Within PBEsol+D4, Hg3Ga3TeSe2I3 (space group P31m, no. 157) is found to have a bulk modulus of 27 GPa.
Within PET-OMAD-S (machine-learned potential), NaCu3SSe (space group P3m1, no. 156) is found to have a bulk modulus of 20 GPa.